First-principles data

We ran PBEsol on a neutral O interstitial in K4ICl3 (space group Pm-3m, No. 221) (32-atom cell) and found that its calculated maximum gap around the Fermi energy is 2.580 eV and its calculated occupied-unoccupied gap is 2.580 eV.

When a neutral Ti-on-Ru antisite in TiNbRu2 (space group Fm-3m) (32-atom cell) is calculated with PBEsol, the average displacement of first-nearest-neighbor atoms away from the defect site is -0.011 Å and the greatest distance moved by any host atom is 0.026 Å.

When the (10-10) surface of MnFeTe2 (space group P-3m1) (14.1 Å film) is calculated with MACE-MPA-0 (machine-learned potential), the specific surface energy is 0.30 J/m2.

When HfTiO4 (space group Cm, No. 8) is calculated with PBEsol, the unit cell dimension a is 12.72 Å, the b lattice parameter is 3.857 Å, the c-axis lattice parameter is 6.725 Å and the β angle of the conventional unit cell is 107.1 degrees.

When a neutral native Se interstitial in Cd10SSe9 (space group P1, No. 1) (40-atom cell, from the pure elements) is calculated with PBEsol, the formation energy is 1.47 eV.

We ran PBE on the NaLiCl2 (110) surface (space group P4/mmm, No. 123) (10.7 Å film) and found that its calculated bandgap energy is 5.38 eV.

When Sc3BiO4S2 (space group Amm2, No. 38) is calculated with MACE-MPA-0 (machine-learned potential), the volume is 15.1 Å³ per atom.

We ran r2SCAN on an As-on-Te substitution (site 2 of 5) in a sheet of Mo4S3Te5 (10% As) (remark: doubtful) and found that its electron work function is 5.12 eV.